Simulation summary

Calculations on BaAu2SnSeS3 [P1] (at 300 K) with r2SCAN+rVV10 yield an a-axis lattice thermal conductivity of 0.89 W/m·K, a κ_L along b of 0.89 W/m·K and a lattice thermal conductivity along the c axis of 0.84 W/m·K.

With DFT-r2SCAN, we obtain for Ca8ClP5 [I-4, #82] (remark: without LO-TO splitting) a top zone-centre optical mode of 287 cm^-1.

Calculations on mobile electrons in ordered Mg0.75Hg0.25Te [P-43m, #215] with r2SCAN+SOC yield a Seebeck coefficient S at T = 900 K and doping concentration 1e+18 cm⁻³ of -480 uV/K, a Seebeck coefficient S at T = 900 K and doping concentration 1e+19 cm⁻³ of -287 uV/K and a Seebeck coefficient S at T = 900 K and doping concentration 1e+20 cm⁻³ of -123 uV/K.

Experimentally, BBaBiO4 (phase not stated) has a linear thermal expansion coefficient of 11 10⁻⁶/K (polycrystal, crystallized glass sample). With DFT-r2SCAN, we obtain for BBaBiO4 [Pnma, #62] an average linear thermal expansion coefficient at 100 K of 12.2 ppm/K, an average linear thermal expansion coefficient at 200 K of 15.3 ppm/K, an average linear thermal expansion coefficient at room temperature of 16.2 ppm/K, an average linear thermal expansion coefficient at 400 K of 16.6 ppm/K and an average linear thermal expansion coefficient at 500 K of 16.9 ppm/K.

With r2SCAN+U, we obtain for CaCs4F12Ni3 [R-3m, #166] (at a temperature of 300 K) a median free path ℓ of the phonons that carry heat of 18 nm, a median group velocity v_g of the heat carriers of 2.0 km/s and a thermal-conductivity-weighted median phonon lifetime of 8.5 ps.

With r2SCAN+U and HSE06, we obtain for B7Fe3O14 [Cc, #9] (remark: signs depend on the cell's orientation) an e11 coefficient of -0.25 C/m2, an e12 coefficient of 0.08 C/m2, an e13 coefficient of -0.09 C/m2, an e15 coefficient of 0.00 C/m2, an e24 coefficient of -0.02 C/m2 and an e26 coefficient of 0.13 C/m2.

Calculations on p-type transport in H3LiNi [Pm-3m, #221] with r2SCAN+SOC (remark: The undoped crystal's own electrons and holes change the coefficient by 10 μV/K or more up to 10²¹ per cm³ at 300 K, up to 10²¹ at 600 K and up to 10²¹ at 900 K, and the second set's often at heavier doping and lower temperature too. Those values, of which some even have their sign reversed, hang on the overlap, and on giving electrons and holes the same relaxation time. r2SCAN can close a real gap. HSE06 gives these bands no gap) yield a Seebeck coefficient S at T = 600 K and doping concentration 1e+18 cm⁻³ of -4 uV/K, a Seebeck coefficient S at T = 600 K and doping concentration 1e+19 cm⁻³ of -4 uV/K, a Seebeck coefficient S at T = 600 K and doping concentration 1e+20 cm⁻³ of -4 uV/K and a Seebeck coefficient S at T = 600 K and doping concentration 1e+21 cm⁻³ of -4 uV/K.

With r2SCAN+rVV10, we obtain for SbAs2P [Pm] (at 300 K) an ω at 50% κ_ph accumulation (100 nm grains) of 67 cm^-1 and an ω at 90% κ_ph accumulation (100 nm grains) of 111 cm^-1.

Calculations on wurtzite-derived Mg2N3Sb [Cmc21, #36] (at a temperature of 600 K) with DFT-r2SCAN yield a κ_ph of 18 W/m·K, a lattice thermal conductivity without isotope scattering of 19 W/m·K, a κ_L at 100 nm grain size of 9.4 W/m·K, a lattice thermal diffusivity α_L of 6.6 mm²/s, a volumetric heat capacity at constant volume of 2.80 MJ/(m³ K) and a mode-heat-capacity-weighted average anharmonic linewidth as a percentage of frequency of 1.2.

Calculations on SrNiC2 [Amm2] with DFT-r2SCAN (remark: signs depend on the cell's orientation) yield a piezoelectric constant d15 of -1.6 pC/N, a piezoelectric constant d24 of -1.1 pC/N, a piezoelectric constant d31 of 2.4 pC/N, a piezoelectric constant d32 of 2.7 pC/N and a piezoelectric constant d33 of -2.4 pC/N.

With DFT-r2SCAN, we obtain for BaGeTeO6 [P312] (remark: signs depend on the cell's orientation) a 22 component of the linear electro-optic tensor r of 0.77 pm/V and a 41 component of the linear electro-optic tensor r of 0.20 pm/V.

Calculations on CoNiO6Te2 [C2, #5] (at a temperature of 600 K) with r2SCAN+U yield an ω at 50% κ_ph accumulation (100 nm grains) of 52 cm^-1 and an ω at 90% κ_ph accumulation (100 nm grains) of 318 cm^-1.